First-principles data

According to rev-vdW-DF2, an aluminum atom occupying a platinum lattice site (site 3 of 4) in SnPt4S7Se3 in P3m1, trigonal (1 in 12) has an energy of substitution of -1.50 eV.
According to OFR2, a neutral carbon antisite on the nitrogen site (site 3 of 3) in Hf6CN5 in P2/m, monoclinic (24-atom cell, from the pure elements) (remark: doubtful: it includes the strain energy of another functional's geometry) has an energy of formation of 1.35 eV.
According to DFT-PBEsol, a (0001) slab of CoNi2 in P-3m1, trigonal (12.0 Å film) has an E_vac − EF of 5.05 eV.
At the DFT-PBEsol level, a (110) slab of CoPtNi3 in I4mm, tetragonal (3.6 Å film) shows a density of states within about 0.2 eV of the Fermi energy of 1.574 states/eV per atom, an electron spin polarization in an energy window around EF of -62.90 % and a maximum local spin moment of 1.946 μ_B.
At the DFT-r2SCAN level, a neutral Ti vacancy (site 1 of 2) in ZrTi4Se10 in P-3m1 (45-atom cell) shows a density of states within about 0.4 eV of the Fermi energy of 0.374 states/eV per atom.
According to MS-B86bl, a (110) slab of Co3Cu in P4/mmm, tetragonal (8.7 Å film) has a net magnetization of 1.35 μB per atom.
According to DFT-HSE06, a neutral oxygen vacancy defect (site 8 of 8) in LuAlNb2O8 in P1, triclinic (36-atom cell) has an average outward breathing displacement of the defect's nearest neighbours of 0.017 Å and a maximum change in position of a host atom of 0.685 Å.
According to r2SCAN+rVV10, Sc5IrNi4 in P4/mmm, tetragonal has an average volume per atom of 15.6 Å³ per atom.
At the DFT-PBEsol level, a (11-20) slab of Mg2Pb2SnS5 in R3m, rhombohedral (5.9 Å film) shows an electron affinity of 3.96 eV.
According to DFT-PBEsol, a zirconium atom occupying a hafnium lattice site (3-fold site) in Hf4Bi2SbP in P-3m1, trigonal (6.25% Zr) has a density of states within about 0.4 eV of the Fermi energy of 0.308 states/eV per atom.
According to DFT-r2SCAN, angelellite (Fe4As2O11) (remark: not the ground state) has a net magnetization of 1.18 μB per atom.
At the DFT-r2SCAN level, PuSi in Pnma, orthorhombic shows a density of states within about 0.4 eV of the Fermi energy of 1.155 states/eV per atom, an electron spin polarization in an energy window around EF of 73.16 % and a maximum local spin moment of 5.087 μ_B.
According to DFT-PBEsol, a (11-20) slab of NaBeSb in P63/mmc, hexagonal (6.2 Å film) has an ionization potential of 4.40 eV.
According to DFT-HSE06, Ru substituting for Bi in Bi2Si3O9 in P63/m (1 in 4) (remark: doubtful: it includes the strain energy of another functional's geometry) has an energy of substitution of 3.12 eV.
According to r2SCAN+D3(BJ)-ATM, a bismuth atom occupying a tin lattice site (6-fold site) in a sheet of Sn2O3 (1 in 12) (remark: doubtful) has an ionization potential of 5.80 eV.
At the SOGGA level, a (110)-oriented slab of Hf5RuRh4 (about 9 Å thick, with Cu for the outermost Rh) shows a calculated VBM–CBM gap of 0.00 eV.
At the mBEEF level, BaBi2O6 in P-31m, trigonal shows an electron effective mass m* of 0.49 mₑ.
At the DFT-HSE06 level, a (110) slab of Rb2AgNiF6 in Fm-3m, cubic (5.9 Å film) shows a calculated VBM–CBM gap of 2.24 eV.
At the PET-OMat-S (machine-learned potential) level, a (0001) slab of Au2Ga2Sb in P63/mmc, hexagonal (12.8 Å film) shows a surface energy per unit area of 0.46 J/m^2.
According to DFT-r2SCAN, a zinc atom occupying a copper lattice site in Sc3Cu in Pnma, orthorhombic (1 in 8) has a length of lattice vector a of 6.261 Å, a unit-cell parameter b of 8.822 Å, a c of 6.080 Å, a mean dopant–neighbour distance over the 8 closest atoms of 2.885 Å and an atomic volume change ΔΩ/Ω0 of 0.430 %.
At the DFT-HSE06 level, ZnCo3Te4O12 in P-1, triclinic (remark: not the ground state) shows an average volume per atom of 12.2 Å³ per atom.
According to DFT (LDA), a silicon atom occupying a phosphorus lattice site (8-fold site) in Sr3Cd2P4 in C2/m, monoclinic (1 in 16) (remark: doubtful) has a total spin moment per cell of 0.001 μ_B and a maximum local spin moment of 0.000 μ_B.
At the DFT-r2SCAN level, Ag2Nb2SeS5 in Cm, monoclinic shows a density of states within about 0.4 eV of the Fermi energy of 0.082 states/eV per atom and a ΔH_mix relative to AgNbSe3 (Cmcm) and AgNbS3 (Cmcm) of 1.194 meV atom⁻¹.
According to HSE12, a (001) slab of Ti2Rh3 in I4/mmm, tetragonal (7.5 Å film) has a calculated VBM–CBM gap of 0.00 eV.